Computed values

1. C13P2 in R-3m: PET-MAD-S 1.6 (machine-learned potential) volume 7 Å³/atom
2. CrPt12Zn3 in P4/mmm: PBEsol elastic constant C13 207.7 GPa, elastic constant C33 335.7 GPa, elastic constant C44 119.7 GPa, largest spin moment on one atom 2.191 μB, Poisson's ratio (Hill average) 0.332, longitudinal speed of sound in a polycrystal 4.508 km/s
3. Hf2NbSe3Te3 in P3m1, +2% (0001) biaxial strain, out-of-plane dimension fixed: HSE06 density of states within about 0.2 eV of the Fermi level 0.310 states/eV per atom
4. NiAg3Cu4 in P2/m: SevenNet-0 (machine-learned potential) lowest optical phonon at the zone centre (negative if imaginary) -39.47 cm⁻¹
5. Zr4N3 in Cmmm: HSE06 density of states within about 0.2 eV of the Fermi level 0.306 states/eV per atom
6. AgBGeS4 in I-4: PBEsol (remark: doubtful: two programs disagree under PBEsol) theoretical band gap 1.8 eV
7. AgCu2Cl4 in P-42m, at p = 1 GPa: r2SCAN-L (remark: doubtful: the average over energy may be far from the value at the Fermi level itself, and can even change the other way) density of states within about 0.2 eV of the Fermi level 1.100 states/eV per atom
8. NpSn3 in P4/mmm, (100)-plane biaxial strain: +1%: PBEsol+SOC density of states within about 0.4 eV of the Fermi level 1.468 states/eV per atom, largest spin moment on one atom 3.233 μB, largest orbital moment on one atom, in size 2.935 μB; vs measured: unstrained NpSn3 (Pm-3m): ordered moment 0.28 μB (for Np)
9. HP-clinoenstatite MgSiO3: HSE06 theoretical band gap 6.7 eV; vs measured: MgSiO3 (enstatite, Pbca): band gap 8.8 eV (300 K, normal-incidence specular reflectance)
10. CaRuCoO6 in P-31m: PET-OMat-S (machine-learned potential) shear modulus (Hill average) 33.49 GPa, Young's modulus (Hill average) 88.91 GPa, elastic constant C11 170.6 GPa, elastic constant C12 91.40 GPa, elastic constant C13 53.58 GPa, elastic constant C33 92.14 GPa
11. RhSn in P213: r2SCAN density of states within about 0.2 eV of the Fermi level 0.273 states/eV per atom
12. Cd4Zn2S3Te3 in Cm, -1% biaxial strain in the (001) plane: HSE06 theoretical smallest direct gap 0.994 eV, energy relative to the unstrained cell 1.977 meV/atom, mean in-plane stress, positive in tension -0.986 GPa
13. Ga4AlP2As3 in Imm2, +2.4% (010) biaxial strain, out-of-plane dimension fixed: HSE06 (remark: doubtful) extinction coefficient at 589 nm 0.049
14. K5AuAs2 in R-3m: PBEsol elastic constant C33 50.71 GPa, elastic constant C44 4.01 GPa, Poisson's ratio (Hill average) 0.321, longitudinal speed of sound in a polycrystal 2.929 km/s, transverse speed of sound in a polycrystal 1.504 km/s, elastic Debye temperature 159.1 K
15. ZrTaAu8 in P4/m: MACE-MPA-0 (machine-learned potential) elastic constant C44 43.20 GPa, Poisson's ratio (Hill average) 0.399, longitudinal speed of sound in a polycrystal 3.431 km/s, transverse speed of sound in a polycrystal 1.410 km/s, elastic Debye temperature 181.4 K
16. AuBiOS in Cmme: PBEsol reflectance at 589 nm 39.14 %, refractive index at 589 nm 3.952, extinction coefficient at 589 nm 1.204, refractive index at 193 nm 1.427, extinction coefficient at 193 nm 2.094